TaS₂, isolated sheet by PBEsol -> density of states within about 0.2 eV of the Fermi energy 0.486 states/eV per atom
PtGe (P2₁3) by PBEsol -> density of states within about 0.2 eV of the Fermi energy 0.312 states/eV per atom
In₃YN₄ (Pm3̄m) by PBEsol (remark: doubtful) -> density of states within about 0.2 eV of the Fermi energy 0.020 states/eV per atom
Re2Cr (P-3m1), +1.2% biaxial strain in the (10-10) plane by PBE -> density of states within about 0.2 eV of the Fermi energy 1.135 states/eV per atom, E_strain 5.824 meV atom⁻¹, mean in-plane normal stress in the tension-positive convention 5.744 GPa